| Compound | Case | Functional | Remark | Wall energy [mJ/m²] | Barrier for the whole wall to move one step (with oxygen staying in its cation tetrahedron) [mJ/m²] | Field that removes the barrier for the whole wall to move at 0 K (with oxygen staying in its cation tetrahedron) [MV/cm] | Change in polarization across the wall (with oxygen staying in its cation tetrahedron) [μC/cm²] | Expansion across the wall [pm] |
|---|---|---|---|---|---|---|---|---|
| (010)-oriented 180° domain boundary in polar orthorhombic Hf0.5Zr0.5O2, space group Pca2_1 | with the tetragonal pattern kept and the polar layers shifted by half a cell, cations ordered in planes that alternate along c, at -3% biaxial strain across the polar axis | r2SCAN+rVV10 | not checked against measurements | 404.8 | 62.2 | 3.3 | 127.5 | 10 |